Calculated properties

| Crystal | Space group | Functional | Result |
|---|---|---|---|
| In2CaSb2 | R-3m | r2SCAN+rVV10 | size of the In NMR quadrupolar coupling C_Q 167 MHz; highest nuclear quadrupole resonance frequency of indium 27.9 MHz; V_zz at the Sb nucleus -8.78 ×10²¹ V/m²; antimony electric field gradient (EFG) asymmetry parameter 0.00; size of the Sb NMR quadrupolar coupling C_Q 115 MHz; highest nuclear quadrupole resonance frequency of antimony 34.6 MHz |
| BiNiIO6 | P-31c | r2SCAN meta-GGA | size of the Ni NMR quadrupolar coupling C_Q 1.76 MHz; highest nuclear quadrupole resonance frequency of nickel 0.878 MHz; V_zz at the I nucleus 2.23 ×10²¹ V/m²; iodine electric field gradient (EFG) asymmetry parameter 0.00; size of the I NMR quadrupolar coupling C_Q 37.0 MHz; highest nuclear quadrupole resonance frequency of iodine 11.1 MHz |
| K2MgMo2O8·2H2O | P-1 | r2SCAN meta-GGA | size of the Mg NMR quadrupolar coupling C_Q 1.78 MHz; highest nuclear quadrupole resonance frequency of magnesium 0.495 MHz; V_zz at the Mo nucleus 2.44 ×10²¹ V/m²; molybdenum electric field gradient (EFG) asymmetry parameter 0.36; size of the Mo NMR quadrupolar coupling C_Q 1.30 MHz; highest nuclear quadrupole resonance frequency of molybdenum 0.380 MHz |
| WAlInO6 | P-31c | r2SCAN meta-GGA | size of the O NMR quadrupolar coupling C_Q 2.52 MHz; highest nuclear quadrupole resonance frequency of oxygen 0.703 MHz |
| Al5Co2Ba | Immm | r2SCAN meta-GGA | size of the Co NMR quadrupolar coupling C_Q 19.5 MHz; highest nuclear quadrupole resonance frequency of cobalt 4.17 MHz |
| CoZnIn | Pmmm | r2SCAN meta-GGA | size of the Zn NMR quadrupolar coupling C_Q 28.0 MHz; highest nuclear quadrupole resonance frequency of zinc 7.98 MHz; V_zz at the In nucleus 25.3 ×10²¹ V/m²; indium electric field gradient (EFG) asymmetry parameter 0.60; size of the In NMR quadrupolar coupling C_Q 472 MHz; highest nuclear quadrupole resonance frequency of indium 76.3 MHz |
| CsKMn2Br6 | C2/c | r2SCAN+U+rVV10 | size of the K NMR quadrupolar coupling C_Q 1.13 MHz; highest nuclear quadrupole resonance frequency of potassium 0.588 MHz; V_zz at the Mn nucleus 3.32 ×10²¹ V/m²; manganese electric field gradient (EFG) asymmetry parameter 0.80; size of the Mn NMR quadrupolar coupling C_Q 26.5 MHz; highest nuclear quadrupole resonance frequency of manganese 7.24 MHz |
| AlCrP | I4mm | r2SCAN meta-GGA | size of the Al NMR quadrupolar coupling C_Q 7.74 MHz; highest nuclear quadrupole resonance frequency of aluminum 2.32 MHz; V_zz at the P nucleus 3.61 ×10²¹ V/m²; phosphorus electric field gradient (EFG) asymmetry parameter 0.00 |
| Sn3Pt4PdCa2 | P-4m2 | r2SCAN meta-GGA | size of the Pd NMR quadrupolar coupling C_Q 60.3 MHz; highest nuclear quadrupole resonance frequency of palladium 18.1 MHz |
| BiRb2F5 | Pnma | r2SCAN meta-GGA | size of the Bi NMR quadrupolar coupling C_Q 173 MHz; highest nuclear quadrupole resonance frequency of bismuth 28.4 MHz |
| Ni2CuAsO6 | P1 | r2SCAN+U | size of the As NMR quadrupolar coupling C_Q 12.5 MHz; highest nuclear quadrupole resonance frequency of arsenic 6.36 MHz |
| MoNb4Zr | C2/m | r2SCAN meta-GGA | size of the Mo NMR quadrupolar coupling C_Q 2.54 MHz; highest nuclear quadrupole resonance frequency of molybdenum 0.739 MHz |
| double half-Heusler NiFeTi2Sb2 | I-42d | r2SCAN meta-GGA | size of the Sb NMR quadrupolar coupling C_Q 53.6 MHz; highest nuclear quadrupole resonance frequency of antimony 14.4 MHz |
| Cr2VGe | P42/mmc | r2SCAN meta-GGA | size of the Cr NMR quadrupolar coupling C_Q 5.68 MHz; highest nuclear quadrupole resonance frequency of chromium 3.17 MHz; V_zz at the Ge nucleus -2.79 ×10²¹ V/m²; germanium electric field gradient (EFG) asymmetry parameter 0.56; size of the Ge NMR quadrupolar coupling C_Q 13.2 MHz; highest nuclear quadrupole resonance frequency of germanium 2.15 MHz |
| GaZnAg2Cu | Imm2 | r2SCAN meta-GGA | size of the Zn NMR quadrupolar coupling C_Q 17.8 MHz; highest nuclear quadrupole resonance frequency of zinc 5.24 MHz; V_zz at the Ga nucleus 7.29 ×10²¹ V/m²; gallium electric field gradient (EFG) asymmetry parameter 0.49; size of the Ga NMR quadrupolar coupling C_Q 30.1 MHz; highest nuclear quadrupole resonance frequency of gallium 15.7 MHz |
| V3SrCs2F12 | C2/m | r2SCAN+U | size of the Sr NMR quadrupolar coupling C_Q 51.7 MHz; highest nuclear quadrupole resonance frequency of strontium 8.34 MHz |
| Pd6Ca2SiB | R-3m | r2SCAN meta-GGA | size of the Pd NMR quadrupolar coupling C_Q 129 MHz; highest nuclear quadrupole resonance frequency of palladium 38.3 MHz; V_zz at the Si nucleus -6.47 ×10²¹ V/m²; silicon electric field gradient (EFG) asymmetry parameter 0.00; V_zz at the B nucleus -0.06 ×10²¹ V/m²; boron electric field gradient (EFG) asymmetry parameter 0.00 |
| C12H11BrN2O2S | P-1 | r2SCAN+rVV10 | size of the Br NMR quadrupolar coupling C_Q 45.0 MHz; highest nuclear quadrupole resonance frequency of bromine 23.2 MHz |
| Mg2K2Si2O7 | P-31m | r2SCAN meta-GGA | size of the Mg NMR quadrupolar coupling C_Q 0.391 MHz; highest nuclear quadrupole resonance frequency of magnesium 0.117 MHz; V_zz at the Si nucleus 4.42 ×10²¹ V/m²; silicon electric field gradient (EFG) asymmetry parameter 0.00 |
| KRbAs2O6 | C2/c | r2SCAN meta-GGA | size of the K NMR quadrupolar coupling C_Q 1.08 MHz; highest nuclear quadrupole resonance frequency of potassium 0.541 MHz; V_zz at the As nucleus -20.1 ×10²¹ V/m²; arsenic electric field gradient (EFG) asymmetry parameter 0.47; size of the As NMR quadrupolar coupling C_Q 151 MHz; highest nuclear quadrupole resonance frequency of arsenic 78.2 MHz |
| MnBiNaF6 | P-31c | r2SCAN+U | size of the Bi NMR quadrupolar coupling C_Q 8.20 MHz; highest nuclear quadrupole resonance frequency of bismuth 1.36 MHz; V_zz at the Mn nucleus 0.64 ×10²¹ V/m²; manganese electric field gradient (EFG) asymmetry parameter 0.00; size of the Mn NMR quadrupolar coupling C_Q 5.08 MHz; highest nuclear quadrupole resonance frequency of manganese 1.53 MHz |
| ZnCdK4Ge2 | C2/m | r2SCAN meta-GGA | size of the Ge NMR quadrupolar coupling C_Q 14.6 MHz; highest nuclear quadrupole resonance frequency of germanium 2.39 MHz |
| C8H8ClN3O5Ru | P-1 | r2SCAN+rVV10 | size of the Cl NMR quadrupolar coupling C_Q 30.1 MHz; highest nuclear quadrupole resonance frequency of chlorine 15.1 MHz |
| AlPd4Mn | Cmmm | r2SCAN meta-GGA | size of the Al NMR quadrupolar coupling C_Q 0.496 MHz; highest nuclear quadrupole resonance frequency of aluminum 0.144 MHz |